| Formula | Symmetry | Functional | Result |
|---|---|---|---|
| Fe<sub>3</sub>IrO<sub>6</sub> | #148 | r2SCAN | shear modulus μ 60 GPa; Young's modulus 165 GPa |
| Mn<sub>2</sub>MoN<sub>3</sub> | #8 | HSE06 | calculated E<sub>g</sub>^dir 1.23 eV |
| VMnB<sub>2</sub> | #38 | r2SCAN | calculated density 6.02 g/cc; energy above the convex hull of competing phases 49 meV atom⁻¹; E<sub>coh</sub> 5.71 eV atom⁻¹; D(E<sub>F</sub>) 0.31 per eV per atom |
| InGeRuO<sub>6</sub> | #149 | r2SCAN | shear modulus μ 87 GPa; Young's modulus 225 GPa |
| Al<sub>3</sub>CrO<sub>6</sub> | #150 | r2SCAN+U | volume per atom 8.8 Å3/atom |
| Mg<sub>2</sub>CrO<sub>4</sub> | #57 | HSE06 | calculated E<sub>gap</sub> 1.86 eV |
| LiMn2F9 | P321 | r2SCAN | reaction energy for F<sub>2</sub> evolution 3.22 eV per molecule; weight fraction released as F<sub>2</sub> in the first step 9.9 % |
| K<sub>5</sub>Sr<sub>4</sub>Ta<sub>5</sub>Tc<sub>4</sub>O<sub>27</sub> | #123 | r2SCAN | net magnetization 0.00 μB/atom |